First-principles data

[DFT-PBEsol] PrGeSi (Imma): formation energy = -0.7 eV/atom
[WC] LaBiIn2O6 (Pmn21) (remark: doubtful: it includes the strain energy of another functional's geometry): formation energy = -2.0 eV/atom
[PET-OMAD-S+D3(BJ) (machine-learned potential)] GaS₂ (P1̄) (remark: doubtful: it relaxed to a cell whose proportions differ from the given one's by over 8%): formation energy = -0.6 eV/atom
[DFT-r2SCAN] ordered CsAl₀.₅Ga₀.₅C₂O₆ (P1̄): formation energy = -1.9 eV/atom
[DFT-r2SCAN] Ti5NbRu6 (Immm): formation energy = -0.8 eV/atom
[DFT-HSE06] CaScPt2Ga2 (P-3m1) (remark: doubtful: it includes the strain energy of another functional's geometry): formation energy = -1.1 eV/atom
[SevenNet-0 (machine-learned potential)] SrCaPt6Ga4 (P6/mmm): formation energy = -0.9 eV/atom
[DFT-r2SCAN] LaZr₂Ir₂ (I4/mmm): formation energy = -0.9 eV/atom
[PBEsol+D3] ordered Cd₀.₈Zn₀.₂S (I4̄): formation energy = -0.7 eV/atom
[DFT-r2SCAN] LuLi₄Ag (P6/mmm): formation energy = 0.0 eV/atom
[DFT-PBEsol] Mg₄Pt₅Al (P4/mmm): formation energy = -0.9 eV/atom
[DFT-PBEsol] Zn3HgSSeTe2 (Fmm2): formation energy = -0.4 eV/atom
[PET-MAD-S 1.6+D3(BJ) (machine-learned potential)] Te₂PtS₆ (C2/m): formation energy = -0.2 eV/atom
[DFT-PBEsol] MgTl₂SiTe₂Se₂ (C2): formation energy = -0.5 eV/atom
[rev-vdW-DF2] BiSbS₂I₂ (Pmn2₁): formation energy = -0.6 eV/atom
[LAK] ScNbO4 (I41/a) (remark: doubtful: it includes the strain energy of another functional's geometry): formation energy = -3.4 eV/atom